## tetragonal Pt₂Ni₃Al₅ (P4/mmm), neutral Pt(Al) (site 3 of 3), 40-atom cell, from the pure elements
PBEsol results
defect formation enthalpy ΔHf: 0.48 eV

## rhombohedral La₂RuSi (R3m), neutral Ruᵢ, 28-atom cell, from the pure elements
SG4 results
remark: doubtful: it includes the strain energy of another functional's geometry
defect formation enthalpy ΔHf: 0.40 eV

## alpha-lithium magnesium nitride (F4̄3m), neutral v(Li), 48-atom cell, from the pure elements
r2SCAN+rVV10 results
remark: doubtful: it includes the strain energy of another functional's geometry
defect formation enthalpy ΔHf: 2.20 eV

## Sr3ScTa2O9 (P-3m1), neutral Sc-on-Sr antisite (site 1 of 2), 30-atom cell, from the pure elements
LDA results
remark: doubtful: it includes the strain energy of another functional's geometry
defect formation enthalpy ΔHf: 3.62 eV

## Hf4InTe8 (R-3m), neutral Te interstitial, 52-atom cell, from the pure elements
SCAN+rVV10 results
remark: doubtful: it includes the strain energy of another functional's geometry
defect formation enthalpy ΔHf: 0.80 eV

## tetragonal KCuH₂ (I4̄2d), neutral v(H), 32-atom cell, from the pure elements
WC results
remark: doubtful: it includes the strain energy of another functional's geometry
defect formation enthalpy ΔHf: 1.45 eV

## trigonal Mg₂Pd₄In₃ (P3̄m1), neutral Mg(Pd) (8-fold site), 36-atom cell, from the pure elements
r2SCAN results
remark: doubtful
defect formation enthalpy ΔHf: 1.01 eV

## CaPtAs (P-6m2), neutral Ca vacancy, 24-atom cell, from the pure elements
AM05 results
remark: doubtful: it includes the strain energy of another functional's geometry
defect formation enthalpy ΔHf: 4.23 eV

## Y2NiAl8 (P4/mmm), neutral Y vacancy, 33-atom cell, from the pure elements
MACE-MPA-0 (machine-learned potential) results
defect formation enthalpy ΔHf: 2.87 eV

## rhombohedral Mg₃Ga₂O₆ (R3m), neutral v(O) (site 3 of 6), 33-atom cell, from the pure elements
r2SCAN+D4 results
defect formation enthalpy ΔHf: 4.38 eV

## cubic Ag₄BiSb (F4̄3m), neutral Ag(Sb), 48-atom cell, from the pure elements
r2SCAN+rVV10 results
remark: doubtful
defect formation enthalpy ΔHf: -0.47 eV

## orthorhombic FeRh₄Co (Pmmm), neutral v(Rh) (next to 4 Co and 8 Rh), 48-atom cell, from the pure elements
r2SCAN results
defect formation enthalpy ΔHf: 1.70 eV

## triclinic Pd₅Bi₂ (P1̄), neutral Pd(Bi) (11-fold site), 28-atom cell, Bi-rich
N12 results
remark: doubtful: it includes the strain energy of another functional's geometry
defect formation enthalpy ΔHf: 1.91 eV

## tetragonal TiIn₃ (I4/mmm), neutral v(Ti), 36-atom cell, Ti-rich
PBEsol results
defect formation enthalpy ΔHf: 0.94 eV

## orthorhombic PtNi₅Al₆ (Pmmm), neutral Pt(Al) (next to 6 Al, 6 Ni and 2 Pt), 24-atom cell, from the pure elements
r2SCAN results
defect formation enthalpy ΔHf: 0.84 eV

## tetragonal NbPd₁₄Ag (P4/mmm), neutral v(Pd) (site 3 of 5), 32-atom cell, from the pure elements
PBEsol results
defect formation enthalpy ΔHf: 1.69 eV

## La2Zr2GeO9 (C2/m), neutral Ge-on-Zr antisite (site 1 of 2), 28-atom cell, from the pure elements
HSE06 results
remark: doubtful: it includes the strain energy of another functional's geometry
defect formation enthalpy ΔHf: 5.42 eV

## tetragonal Ta₁₄WMo (P4/mmm), neutral Hᵢ, 32-atom cell, from the pure elements
r2SCAN+D3(BJ)-ATM results
remark: doubtful: it includes the strain energy of another functional's geometry
defect formation enthalpy ΔHf: -0.47 eV

## Zr2In (P63/mmc), neutral In vacancy, 36-atom cell, Zr-rich
AM05 results
remark: doubtful: it includes the strain energy of another functional's geometry
defect formation enthalpy ΔHf: 2.19 eV

## rhombohedral CrTi₂NbN₄ (R3m), neutral Nᵢ, 32-atom cell, from the pure elements
PBEsol results
defect formation enthalpy ΔHf: 4.99 eV

## Sc2Pd2Ga (Immm), neutral Pd vacancy, 30-atom cell, from the pure elements
HSE06 results
remark: doubtful: it includes the strain energy of another functional's geometry
defect formation enthalpy ΔHf: 2.48 eV

## tetragonal Hf₂Pt₉Bi (P4/mmm), neutral v(Pt) (site 3 of 4), 24-atom cell, from the pure elements
r2SCAN+SOC results
remark: doubtful: it includes the strain energy of another functional's geometry
defect formation enthalpy ΔHf: 1.95 eV

## TaW8 (I4/mmm), neutral W vacancy (next to 2 Ta and 6 W), 27-atom cell, Ta-rich
HSE06 results
remark: doubtful: it includes the strain energy of another functional's geometry
defect formation enthalpy ΔHf: 4.48 eV

## Y4TeSe2 (R-3m), neutral Y vacancy (6-fold site), 28-atom cell, from the pure elements
r2SCAN+SOC results
remark: doubtful: it includes the strain energy of another functional's geometry
defect formation enthalpy ΔHf: 0.91 eV

## monoclinic La₂NiGeO₆ (C2/m), neutral Liᵢ, 30-atom cell, from the pure elements
PBEsol results
remark: not the ground state
defect formation enthalpy ΔHf: 1.55 eV

## tetragonal Ni₅GeAs (P4/mmm), neutral v(Ge), 28-atom cell, from the pure elements
MACE-MPA-0 (machine-learned potential) results
defect formation enthalpy ΔHf: 3.12 eV

## ScCoAl5 (P4/mmm), neutral Al vacancy (12-fold site), 28-atom cell, from the pure elements
PBEsol results
defect formation enthalpy ΔHf: 1.95 eV

## monoclinic Ti₃Ta₂Nb₂Ru₇ (Pm), neutral v(Ru) (site 2 of 7), 28-atom cell, from the pure elements
HSE06 results
remark: doubtful: it includes the strain energy of another functional's geometry
defect formation enthalpy ΔHf: 2.72 eV

## tetragonal Au₂Zn₂In (I4/mmm), neutral Au(Zn), 25-atom cell, from the pure elements
PBEsol results
defect formation enthalpy ΔHf: 0.24 eV

## monoclinic In₅AsSb₄ (Cm), neutral In(Sb) (site 2 of 4), 30-atom cell, from the pure elements
r2SCAN+rVV10 results
remark: doubtful
defect formation enthalpy ΔHf: 1.50 eV

## triclinic Cs₂SnZn₂Te₄ (P1̄), neutral v(Zn), 27-atom cell, from the pure elements
r2SCAN results
remark: doubtful: it includes the strain energy of another functional's geometry
defect formation enthalpy ΔHf: 1.03 eV

## triclinic Zr₃Nb₅C₄N₄ (P1), neutral v(Zr) (next to 4 C and 2 N), 32-atom cell, from the pure elements
PBEsol results
defect formation enthalpy ΔHf: 5.51 eV